Calculated properties

Calculations on BaC2 (P6/mmm) with DFT-PBE (remark: doubtful) yield an average DOS within approximately ±0.2 eV of the Fermi level of 0.249 states/eV per atom.
With DFT-PBE, we obtain for Au3As (Pm-3m) an average DOS within approximately ±0.2 eV of the Fermi level of 0.346 states/eV per atom.